First-principles data

## NbWSe4 (P-6m2), Bi-for-Se substitution (next to 3 Nb), 25% Bi doping
vdW-DF-cx results
density of states within about 0.4 eV of the Fermi level: 0.241 states/eV per atom

## zinc-blende SnC(110) surface (F-43m), 5.3 Å layer with hydrogen surface passivation
PBE0@PBE results
calculated band gap: 3.76 eV

## HfMoSi(001) surface (Pnma), 4.1-Å-thick slab
PET-MAD-S 1.6 (machine-learned potential) results
surface energy: 2.69 J/m²

## SrCa2AsBr3 (P4/mmm)
LAK results
mean electron effective mass: 0.44 electron masses

## Mo3Se5S, isolated sheet
PET-MAD-S 1.6 (machine-learned potential) results
formation energy: -0.78 eV per atom

## Fe4SiGeO8 (F-43m)
DFT-LDA results
formation energy: -1.75 eV per atom

## SrFe2As2(101) surface (I4/mmm), 11.3-Å-thick slab
DFT (PBE) results
remark: doubtful
surface energy: 1.23 J/m²

## ZnWO4 (C2/c), isolated sheet, layer count 1
PBE+D3(BJ) results
cleavage energy: 0.36 J/m²